We ran LDA (VWN) on fluorite-type PtSn2 (remark: doubtful) and found that its density of states N(E) averaged over approximately EF ± 0.4 eV is 0.434 states/eV per atom.

When In3Au6Bi2Sb [P1] is calculated with DFT (r2SCAN), the density of states N(E) averaged over approximately EF ± 0.4 eV is 0.366 states/eV per atom and the Γ-point frequency of the computational cell's topmost phonon branch is 130.2 cm^-1.

When Ag2Au4BaSrZn4 [C2/m, No. 12] (under 6 GPa) is calculated with DFT (LDA), the density of states N(E) averaged over approximately EF ± 0.4 eV is 0.346 states/eV per atom.

When Ca3GaO [Pm-3m, No. 221] is calculated with hybrid DFT (HSE06), the density of states N(E) averaged over approximately EF ± 0.4 eV is 0.461 states/eV per atom and the Γ-point frequency of the computational cell's topmost phonon branch is 346.5 cm^-1.

When Zr3Ru2NbN6 [P3m1] is calculated with r2SCAN+SOC, the density of states N(E) averaged over approximately EF ± 0.4 eV is 0.232 states/eV per atom.

When Cu8NiRh [P2/m, No. 10] is calculated with DFT (r2SCAN), the density of states N(E) averaged over approximately EF ± 0.4 eV is 0.530 states/eV per atom, the Voigt–Reuss–Hill shear modulus is 64.74 GPa, the VRH Young's modulus is 173.4 GPa, the Γ-point frequency of the computational cell's topmost phonon branch is 267.4 cm^-1, the enthalpy of mixing ΔH_mix from the R-3m end members NiCu4 and RhCu4 is -7.736 meV per atom and the VRH Poisson's ratio is 0.339.

We ran optB88-vdW on H4LuY [P4/mmm, No. 123] ((1+1) SL) and found that its density of states N(E) averaged over approximately EF ± 0.4 eV is 0.215 states/eV per atom.

We ran BLYP on N6Ta3TiZr2 [R32, No. 155] and found that its density of states N(E) averaged over approximately EF ± 0.4 eV is 0.422 states/eV per atom.